crystal & system & theory & Cl-H interatomic distance within the group, before the kick [Å] & H-Cl distance at its nearest contact with the surface (before the kick) [Å] & group Bader charge q_Bader before recoil [e] & QTAIM charge of the kicked Cl atom prior to the kick [e] \\
\hline
trigonal α-quartz SiO2 (0001), bare and siloxane-reconstructed, then loaded with HCl at 7.0 per square nanometre & recoil ejection of HCl from the surface, 0 K, 1.44 nm² cell, kick of HCl as one unit along the outward surface normal, not covalently bound, Cl outermost & DFT (r2SCAN) & 1.30 & 2.27 & 0.00 & -0.39 \\